First-principles data

Formula & Space group & Theory & Computed smallest valence-to-conduction band gap at the same k-point [eV] \\
\hline
CsRbHOCl & P1 & DFT-PBEsol & 3.259 \\